delta-WN, +3% biaxial strain parallel to (0001), zero out-of-plane strain | DFT (PBE) | average nearest-neighbour interatomic distance 2.243 Å | shortest W–neighbor distance in the first coordination shell 2.243 Å | distance from W to its farthest first-shell neighbor 2.243 Å
WMo3N4 (space group P-6m2, No. 187), +2.4% shear deformation between [11-20] and [1-100] | DFT (PBEsol) | average nearest-neighbour interatomic distance 2.136 Å | shortest Mo–neighbor distance in the first coordination shell 2.130 Å | distance from Mo to its farthest first-shell neighbor 2.230 Å
Ti3Ni3Al2 (space group Pm, No. 6), +2% [001] uniaxial strain | PET-OMat-S (machine-learned potential) | cell volume per atom 13.9 Å³ per atom
In4Sb3Bi (space group Pmm2), +1.5% shear strain between [010] and [001] | DFT (PBEsol) | E(ε) − E(0) 0.561 meV atom⁻¹ | shear stress σs 0.345 GPa
Ti2SiGe (space group Pmma, No. 51), +2% biaxial strain parallel to (010), zero out-of-plane strain | WC | DOS near EF (about ±0.2 eV) 0.556 states/eV per atom
LiFeP (space group P4/nmm, No. 129) | PET-OMat-S (machine-learned potential) | enthalpy of formation -0.67 eV per atom
ZnBi2O6 (space group P42/mnm, No. 136), +1% biaxial strain parallel to (001) | LAK | E(ε) − E(0) 1.508 meV atom⁻¹ | average in-plane stress (σxx + σyy)/2 (tensile > 0) 1.993 GPa
VTiNbO6 (space group Cm, No. 8), +1.5% biaxial strain parallel to (001) | MACE-MPA-0 (machine-learned potential) | E(ε) − E(0) 3.786 meV atom⁻¹ | average in-plane stress (σxx + σyy)/2 (tensile > 0) 3.346 GPa
LiCoOSe (space group R3m, No. 160), at a pressure of 1.5 GPa | DFT (PBEsol) | calculated energy gap 0.47 eV
HfTiO4 (space group Pmn21, No. 31), +2.25% biaxial strain parallel to (001) | DFT (PBEsol) | average in-plane stress (σxx + σyy)/2 (tensile > 0) 2.314 GPa
Sr3HfTiO7 (space group I4mm, No. 107), +1% biaxial strain parallel to (110) | r2SCAN meta-GGA | average electron effective mass 0.72 m0
KBiZrTiO6 (space group Cm, No. 8) | DFT (PBEsol) | hole effective mass (harmonic mean over directions) 0.962 m0